Simulation summary

| Compound | System | Method | Remark | Result |
|---|---|---|---|---|
| a-InGaZnO4 (low density, 4.75 g/cc) | In atom (neighbours O at 2.07, 2.12, 2.17, 2.20 and 2.22 Å; nearest metal Zn at 2.89 Å; 3.71 Å from the defect) at an O vacancy holding one H (charge 0; as H on metal; the missing O was bonded to 3 In; nearest metals In at 1.8 Å, In at 2.0 Å, In at 2.2 Å, Zn at 3.1 Å and Zn at 3.3 Å) | LAK on r²SCAN geometries | a learned potential made the glass; it may ionize in a larger cell; this form is never the stable one in HSE06 | s contribution to the local spin moment in the PAW sphere 0.001 electrons; p contribution to the atom's net spin in its projector augmented-wave (PAW) sphere 0.000 electrons; d contribution to the atomic spin moment inside the PAW sphere 0.000 electrons |
| amorphous form of Ga2O3 | H atom (neighbours Ga at 1.66 Å (which has 4 O), Ga at 2.15 Å (4 O); nearest O at 2.47 and 2.52 Å) at an O vacancy holding one H (charge 0; as H on metal; the missing O was bonded to 3 Ga; nearest metals Ga at 2.0 Å, Ga at 2.1 Å, Ga at 2.1 Å, Ga at 3.0 Å and Ga at 3.2 Å) | DFT (r2SCAN) | a learned potential made the glass; this form is never the stable one in HSE06 | s contribution to the local spin moment in the PAW sphere 0.001 electrons |
| amorphous In-Ga-Zn-O (In:Ga:Zn = 2:1:3) | In atom (neighbours O at 2.11, 2.13, 2.18, 2.22, 2.27 and 2.36 Å; nearest metal In at 3.07 Å; 4.39 Å from the defect) at an O vacancy with one H 2.1 Å away (charge 0; as H on metal; the missing O was bonded to 2 In, 1 Ga and 1 Zn; the metals nearest to the vacant site are In at 1.7 Å, In at 1.8 Å, Ga at 2.5 Å, Zn at 2.6 Å and Zn at 3.2 Å) | HSE06 on r²SCAN geometries | a learned potential made the glass; this form is never the stable one in HSE06 | s contribution to the local spin moment in the PAW sphere -0.001 electrons; p contribution to the atom's net spin in its projector augmented-wave (PAW) sphere -0.001 electrons; d contribution to the atomic spin moment inside the PAW sphere 0.000 electrons |
| a-Ga-Zn-O (cation ratio Ga:Zn = 1:1) | O atom (neighbours Ga at 1.84 Å (which has 3 O), Ga at 1.88 Å (4 O), Zn at 2.01 Å (3 O); 2.56 Å from the defect) at an O vacancy holding one H (charge 0; as H on metal; the missing O was bonded to 2 Ga and 2 Zn; nearest metals Zn at 1.8 Å, Ga at 2.1 Å, Zn at 2.6 Å, Ga at 2.8 Å and Zn at 3.1 Å) | HSE06 on r²SCAN geometries | a learned potential made the glass; it may ionize in a larger cell; this form is never the stable one in HSE06 | s contribution to the local spin moment in the PAW sphere 0.009 electrons; p contribution to the atom's net spin in its projector augmented-wave (PAW) sphere 0.042 electrons |
| amorphous In-Ga-Zn-O (In:Ga:Zn = 2:1:1) | In atom (neighbours O at 2.12, 2.15, 2.19, 2.21 and 2.38 Å; nearest metal In at 3.13 Å; 2.16 Å from the defect) at an O vacancy holding one H (charge 0; as H on metal; the missing O was bonded to 2 In and 1 Ga; nearest metals In at 1.7 Å, Ga at 2.0 Å, In at 2.2 Å, Zn at 3.8 Å and In at 3.9 Å) | LAK on r²SCAN geometries | a learned potential made the glass; it may ionize in a larger cell; this form is never the stable one in HSE06 | s contribution to the local spin moment in the PAW sphere 0.064 electrons; p contribution to the atom's net spin in its projector augmented-wave (PAW) sphere 0.050 electrons; d contribution to the atomic spin moment inside the PAW sphere 0.007 electrons |
| amorphous In-Ga-Zn-O (In:Ga:Zn = 1:1:2) | O atom (neighbours Zn at 1.91 Å (which has 3 O), Zn at 1.94 Å (4 O), Zn at 2.01 Å (4 O), Zn at 2.14 Å (4 O); 3.49 Å from the defect) at an O vacancy holding one H (charge 0; as H on metal; the missing O was bonded to 2 In and 2 Zn; nearest metals In at 2.0 Å, Zn at 2.1 Å, In at 2.2 Å, Zn at 2.2 Å and Zn at 3.5 Å) | LAK on r²SCAN geometries | a learned potential made the glass; this form is never the stable one in HSE06 | s contribution to the local spin moment in the PAW sphere 0.003 electrons; p contribution to the atom's net spin in its projector augmented-wave (PAW) sphere 0.038 electrons |
| amorphous Ga-Zn oxide (Ga:Zn = 1:2) | Ga atom (neighbours O at 1.82, 1.83, 1.85 and 1.85 Å; nearest metal Zn at 2.74 Å; 4.88 Å from the defect) at an O vacancy holding one H (charge 0; as H on metal; the missing O was bonded to 2 Ga and 1 Zn; nearest metals Zn at 1.6 Å, Ga at 1.9 Å, Ga at 2.1 Å, Zn at 3.1 Å and Zn at 3.5 Å) | HSE06 on r²SCAN geometries | a learned potential made the glass; this form is never the stable one in HSE06 | s contribution to the local spin moment in the PAW sphere 0.003 electrons; p contribution to the atom's net spin in its projector augmented-wave (PAW) sphere 0.005 electrons; d contribution to the atomic spin moment inside the PAW sphere 0.002 electrons |
| a-In-Ga-O (cation ratio In:Ga = 1:5) | In atom (neighbours O at 2.08, 2.10, 2.10, 2.17 and 2.38 Å; nearest metal Ga at 3.05 Å; 4.98 Å from the defect) at an O vacancy holding one H (charge 0; as H on metal; the missing O was bonded to 1 In and 2 Ga; nearest metals Ga at 1.8 Å, Ga at 2.2 Å, In at 2.2 Å, Ga at 2.9 Å and Ga at 3.3 Å) | DFT (r2SCAN) | a learned potential made the glass; it may ionize in a larger cell; this form is never the stable one in HSE06 | s contribution to the local spin moment in the PAW sphere 0.007 electrons; p contribution to the atom's net spin in its projector augmented-wave (PAW) sphere 0.002 electrons; d contribution to the atomic spin moment inside the PAW sphere 0.001 electrons |
| a-In-Zn-O (cation ratio In:Zn = 5:1) | O atom (neighbours In at 2.03 Å (which has 5 O), In at 2.08 Å (4 O), In at 2.16 Å (6 O); 3.38 Å from the defect) at an O vacancy holding one H (charge 0; as H on metal; the missing O was bonded to 3 In; nearest metals In at 2.1 Å, In at 2.1 Å, In at 2.2 Å, In at 3.1 Å and Zn at 3.5 Å) | DFT (r2SCAN) | a learned potential made the glass; the structure isn't a minimum in HSE06; it may ionize in a larger cell; this form is never the stable one in HSE06 | s contribution to the local spin moment in the PAW sphere 0.007 electrons; p contribution to the atom's net spin in its projector augmented-wave (PAW) sphere 0.103 electrons |
| amorphous In-Ga-Zn-O (In:Ga:Zn = 2:3:1) | O atom (neighbours Ga at 1.87 Å (which has 4 O), In at 2.09 Å (4 O), In at 2.14 Å (5 O); 2.57 Å from the defect) at an O vacancy with one H 3.3 Å away (charge 0; as H on metal; the missing O was bonded to 2 In, 1 Ga and 1 Zn; the metals nearest to the vacant site are In at 1.9 Å, In at 2.0 Å, In at 2.6 Å, In at 2.8 Å and Ga at 3.4 Å) | HSE06 on r²SCAN geometries | a learned potential made the glass; this form is never the stable one in HSE06 | s contribution to the local spin moment in the PAW sphere 0.008 electrons; p contribution to the atom's net spin in its projector augmented-wave (PAW) sphere 0.070 electrons |
| amorphous Ga-Zn oxide (Ga:Zn = 2:1) | Ga atom (neighbours O at 1.84, 1.91, 1.91, 1.96 and 2.06 Å; nearest metal Zn at 2.82 Å; 4.31 Å from the defect) at an O vacancy holding one H (charge 0; as H on metal; the missing O was bonded to 2 Ga and 1 Zn; nearest metals Ga at 1.7 Å, Ga at 1.9 Å, Zn at 2.0 Å, Zn at 3.1 Å and Ga at 3.3 Å) | HSE06 on r²SCAN geometries | a learned potential made the glass; it may ionize in a larger cell; this form is never the stable one in HSE06 | s contribution to the local spin moment in the PAW sphere 0.005 electrons; p contribution to the atom's net spin in its projector augmented-wave (PAW) sphere 0.004 electrons; d contribution to the atomic spin moment inside the PAW sphere 0.001 electrons |